First-principles data

ordered Pb3Hf0.125Ti0.875O5 (110) surface (P1) by r2SCAN meta-GGA → surface energy per unit area 0.56 J m-2
Ca4IrO6 (R-3c) by HSE06 hybrid DFT → calculated smallest valence-to-conduction band separation at the same k-point 1.39 eV, density 5.31 g/cm³, energy relative to competing phases 22 meV atom⁻¹
magnesium boron nitride (P4/mmm) by HSE06 hybrid DFT → calculated smallest valence-to-conduction band separation at the same k-point 1.54 eV
copper zinc silicon sulfide (010) surface (Pc), atoms: as cut by HSE06, as a correction to r2SCAN+rVV10 → HSE06 ionization potential 5.26 eV, HSE06 electron affinity 2.16 eV
OPYZn (P4/nmm) by r2SCAN+rVV10 → formation energy per atom -2.08 eV/atom
Ir2La2Si (C2/c), neutral V_Ir by r2SCAN meta-GGA → change in net spin moment caused by a single vacancy 0.00 μ_B
AcAu3Ge (112) surface (I4mm) by r2SCAN meta-GGA (remark: on the Ge side of (112), O next to Ac, H to Ac and Ge) → dissociation barrier of adsorbed H2O (r2SCAN) 0.64 eV, H2O dissociation TS energy (r2SCAN) -0.321 eV
Cs2O2Pb (011) surface (P-1) by DD-RSH-CAM, as a correction to r2SCAN → electron affinity χ calculated with DD-RSH-CAM 0.24 eV, ionisation energy of the most stable surface (DD-RSH-CAM) 4.06 eV